Q: What does r2SCAN shifted to the HSE06 gap give for KNbS2 (space group P6_3/mmc, no. 194)?
A: The calculated absorption onset energy minus bandgap is 0.31 eV, the direct absorption edge (α = 10 μm⁻¹) is 1.63 eV, the direct contribution to the absorption coefficient at 589 nm is 39 per μm and the maximum theoretical PV efficiency for a 0.5-micrometer-thick absorber (direct absorption only) is 23.1 %.

Q: What does r2SCAN+U shifted to the HSE06 gap give for MnO6Sr2Te (space group I4/m, no. 87)?
A: The calculated absorption onset energy minus bandgap is 0.89 eV, the direct absorption edge (α = 10 μm⁻¹) is 4.14 eV, the direct contribution to the absorption coefficient at 589 nm is 0.00 per μm and the maximum theoretical PV efficiency for a 0.5-micrometer-thick absorber (direct absorption only) is 3.3 %.

Task: estimate the r2SCAN+rVV10 shifted to the HSE06 gap result for K4Te8UY3 (space group R-3m, no. 166).
Answer: calculated absorption onset energy minus bandgap 0.02 eV, direct absorption edge (α = 10 μm⁻¹) 3.52 eV, direct contribution to the absorption coefficient at 589 nm 2.3 per μm and maximum theoretical PV efficiency for a 0.5-micrometer-thick absorber (direct absorption only) 28.6 %

Q: What does r2SCAN+U shifted to the HSE06 gap give for O6Sr2TmW (space group C2/m, no. 12) (remark: 4f levels left out)?
A: The calculated absorption onset energy minus bandgap is 1.59 eV, the direct absorption edge (α = 10 μm⁻¹) is 2.88 eV, the direct contribution to the absorption coefficient at 589 nm is 0.26 per μm and the maximum theoretical PV efficiency for a 0.5-micrometer-thick absorber (direct absorption only) is 7.4 %.